Boltzmann equation in r2SCAN, with Se's mass set to 32.1 predicts that Fe2SiSe4 (Pnma) (temperature: 300, grain: 50, mass of: Se, mass: 32.1) has a mean fractional linewidth ⟨Γ/ω⟩ at T = 300 K from the phonon BTE (r2SCAN, one element assigned a different mass) of 2.64 %, a relative coherence contribution to the lattice thermal conductivity at 300 K (BTE, r2SCAN, one element's mass changed) of 11.25 %, a four-phonon contribution to the total scattering rate of heat-carrying phonons at 300 K with one element's mass modified (BTE, r2SCAN) of 5.6 % and a phonon MFP at 50% κL accumulation at 300 K from the r2SCAN BTE with the atomic mass of one element modified of 33.1 nm. r2SCAN predicts that magnesium antimonate (P-31m) has a bulk modulus of 129 GPa. r2SCAN+rVV10 with independent particles and HSE06's gap gives stannite CuZn2GaSe4 (I-42m) a spread in the absorption edge across light polarizations of 0.07 eV, an electronic contribution to the relative permittivity at the independent-particle level of 6.90, a maximum theoretical power conversion efficiency (PCE) of a solar absorber layer 500 nm thick of 23.2 % and an absorption coefficient at 589 nm of 3.05 per μm. r2SCAN gives silicon(IV) sulfide (P21/c) an ε∞ (r2SCAN) of 4.12.